{"compound": "LaSrO2Br", "space_group": "I4mm", "method": "GGA-PBEsol", "remark": "doubtful", "m_h* (harmonic average over directions) [m₀]": 2.686}
{"compound": "MgCd3Se4", "space_group": "C2/m", "system": "uniaxial strain ε = +1% along [100]", "method": "r2SCAN meta-GGA", "strain energy [meV/atom]": 0.551, "uniaxial stress (+ tensile, − compressive) [GPa]": 0.901}
{"compound": "MnFeCoPt", "space_group": "I-4m2", "method": "GGA-PBEsol", "remark": "not the ground state", "average volume per atom [Å3/atom]": 11.7}
{"compound": "Mo3Au5", "space_group": "Pmm2", "system": "using the Mo3Pd5 cell parameters", "method": "WC", "calculated E_gap [eV]": 0.00}
{"compound": "CSe2", "space_group": "Pa-3", "method": "DFT-LDA", "calculated E_gap [eV]": 0.00}
{"compound": "wolframite-type InVO4", "space_group": "P2/c", "system": "+2% biaxial strain in the (100) plane", "method": "CHGNet 0.3.0 (machine-learned potential)", "strain energy [meV/atom]": 4.548, "⟨σ_∥⟩ (tension positive) [GPa]": 3.031}
{"compound": "PuCo2Si2", "space_group": "Fmmm", "system": "uniaxial strain ε = +0.75% along [100]", "method": "r2SCAN meta-GGA", "calculated E_gap [eV]": 0.00}
{"compound": "Mo3VSe8", "space_group": "Imm2", "method": "r2SCAN+rVV10", "ΔH_f [eV/atom]": -0.75}
{"compound": "triiron aluminide", "space_group": "Fm-3m", "method": "GGA-PBEsol", "electronic density of states near the Fermi level (within about 0.2 eV) [states/eV per atom]": 0.889, "average Fermi velocity [10⁵ m/s]": 2.394, "spin polarisation of the electronic states near the Fermi level [%]": -36.14, "largest on-site spin moment [μ_B]": 2.307, "magnetocrystalline anisotropy energy (MAE, easy axis positive) [meV/atom]": 0.000, "K_MCA (> 0 for an easy axis) [MJ/m³]": 0.000, "lab value": "ordered moment 2.14 μB (for Fe, Fe I site), magnetic anisotropy constant -0.008 MJ/m³ (298 K, annealed, fully ordered, 13.9 wt% Al)"}
{"compound": "Hf3Co6B3Si2Ge", "space_group": "Fmm2", "system": "(001) in-plane biaxial strain of -0.75%", "method": "r2SCAN+rVV10+SOC", "electronic density of states near the Fermi level (within about 0.4 eV) [states/eV per atom]": 0.430, "strain energy [meV/atom]": 1.694, "⟨σ_∥⟩ (tension positive) [GPa]": -3.186}
{"compound": "Sn4HgS5", "space_group": "R-3m", "method": "HSE06 hybrid DFT", "calculated E_g (direct) [eV]": 0.259}
{"compound": "PbHg4SSe4", "space_group": "R3m", "method": "MACE-MPA-0 (machine-learned potential)", "remark": "without LO-TO splitting", "highest optical phonon frequency at Γ [1/cm]": 171}
{"compound": "inverse Heusler Mn2CoAl", "system": "[110], [001] shear strain component = +1.8%", "method": "MACE-MPA-0 (machine-learned potential)", "strain energy [meV/atom]": 1.347, "σ_shear [GPa]": 2.045}
{"compound": "MoWIr4In2", "space_group": "P4/mmm", "method": "PET-OMat-S (machine-learned potential)", "bulk modulus B_0 [GPa]": 228}
{"compound": "Mn5Al2C3", "space_group": "R-3m", "method": "PET-OMat-S (machine-learned potential)", "average volume per atom [Å3/atom]": 10.6}
{"compound": "Ni4In3Sn2Sb", "space_group": "P3m1", "method": "PET-OMat-S (machine-learned potential)", "stiffness matrix element C44 [GPa]": 46.91, "Poisson's ratio (Hill)": 0.350, "longitudinal wave speed c_L in a polycrystal [km s⁻¹]": 3.897, "shear sound speed (polycrystalline) [km s⁻¹]": 1.874, "elastic Debye temperature θ_D [K]": 234.4}
{"compound": "NaNCO", "space_group": "R3m", "system": "at 8 GPa", "method": "GGA-PBEsol", "a-axis lattice constant [Å]": 3.265, "c lattice constant [Å]": 15.08, "volumetric mass density [g cm⁻³]": 2.326, "average nearest-neighbor distance ⟨d_NN⟩ [Å]": 1.471, "distance from carbon to the closest atom in its first coordination shell [Å]": 1.183, "maximum first-shell bond length around carbon [Å]": 1.224, "lab value": "NaNCO (F5_1 type, R3m) at ambient pressure: density 1.937 g/cm³; NaNCO (R3m) at ambient pressure: a = 3.576, c = 15.1 Å"}
{"compound": "Mg2ZnCdO4", "space_group": "C2/m", "method": "B1WC", "median optical excitation energy [eV]": 10.47}
{"compound": "Sr4CrFeO6", "space_group": "C2/m", "system": "+1.6% strain along [001], no Poisson relaxation", "method": "vdW-DF2", "largest on-site spin moment [μ_B]": 3.131}
{"compound": "CaGe2P2", "space_group": "R-3m", "system": "-1.6% biaxial strain in the (0001) plane", "method": "GGA-PBEsol", "electronic density of states near the Fermi level (within about 0.2 eV) [states/eV per atom]": 0.110, "strain energy [meV/atom]": 5.202, "⟨σ_∥⟩ (tension positive) [GPa]": -2.542}
{"compound": "YSn3N4", "space_group": "P63/mmc", "method": "HSE06 hybrid DFT", "ΔH_f [eV/atom]": 0.02}
{"compound": "YRu3Si2", "space_group": "P6/mmm", "system": "(10-10) in-plane biaxial strain of -1%", "method": "GGA-PBEsol", "strain energy [meV/atom]": 3.155, "⟨σ_∥⟩ (tension positive) [GPa]": -3.380}
{"compound": "RhNiAl2", "space_group": "Pmma", "method": "PET-OMat-S (machine-learned potential)", "lowest Γ-point phonon frequency excluding acoustic modes (imaginary reported as negative) [1/cm]": 77.98}
{"compound": "SrPdP2O6", "space_group": "R3", "method": "GGA-PBEsol", "remark": "without LO-TO splitting", "highest optical phonon frequency at Γ [1/cm]": 1189}
{"compound": "orthorhombic BaCu2Se2", "system": "(001) in-plane biaxial strain of +1.5%", "method": "evGW@r2SCAN", "onset of the high-absorption region (α ≥ 10/μm) [eV]": 2.354, "589 nm reflectivity [%]": 28.62, "589 nm refractive index": 3.260, "k at 589 nm": 0.349, "193 nm refractive index": 2.397, "k at 193 nm": 1.636}
{"compound": "InGa3AlSb5", "space_group": "Cm", "system": "uniaxial strain ε = -1.5% along [1-100]", "method": "PET-MAD-S 1.6 (machine-learned potential)", "strain energy [meV/atom]": 1.529, "uniaxial stress (+ tensile, − compressive) [GPa]": -1.047}
{"compound": "La4TiZrO10", "space_group": "Amm2", "method": "MACE-MPA-0 (machine-learned potential)", "remark": "without LO-TO splitting", "highest optical phonon frequency at Γ [1/cm]": 666}
{"compound": "CsCrTe2", "space_group": "R3m", "method": "MN15", "calculated E_gap [eV]": 1.65}
{"compound": "LaNiNb2O7Br", "space_group": "P4/mmm", "method": "PET-OMat-S (machine-learned potential)", "remark": "without LO-TO splitting", "highest optical phonon frequency at Γ [1/cm]": 965}
{"compound": "TiSn2O6", "space_group": "P-31m", "system": "using the ZrSn2O6 cell parameters", "method": "DFT-LDA", "calculated E_g (direct) [eV]": 2.152}
{"compound": "ZrSn3SSe7", "space_group": "Cm", "method": "r2SCAN+rVV10", "remark": "doubtful: the gap is so narrow that the bands may be crossed or inverted", "calculated E_g (direct) [eV]": 0.532}
{"compound": "YPd2Pb2", "space_group": "I4/mmm", "method": "r2SCAN-L", "electronic density of states near the Fermi level (within about 0.2 eV) [states/eV per atom]": 0.551}